Computed values

With rev-vdW-DF2//r2SCAN+rVV10, we obtain for pyridine adsorbed on hydroxylated monoclinic ZrO2(-111), with 4.5 bridging OH per nm² (molecularly adsorbed at 0.75 per nm²) (remark: not checked against measurements) an adsorption energy (negative if bound) of -1.05 eV.

Calculations on the gas-phase dissociative electron attachment e⁻ + RhMeF → RhMe + F⁻ with PBE0-D3(BJ)//ωB97X-D3(BJ) (remark: not checked against measurements; a ground state's spin is unsure) yield a thermochemical threshold energy at 0 K of 0.50 eV.